{"formula": "silicon(IV) sulfide", "sg": "No. 33", "case": "(001) in-plane biaxial strain of -0.75%", "xc": "DFT-HSE06", "longest distance from S to its first shell of neighbours [Å]": 2.147, "strain normal to the (001) plane [%]": 0.143}
{"formula": "Ag2 Al1 As1 S4", "sg": "No. 1", "xc": "DFT-PBEsol", "longest distance from S to its first shell of neighbours [Å]": 2.646}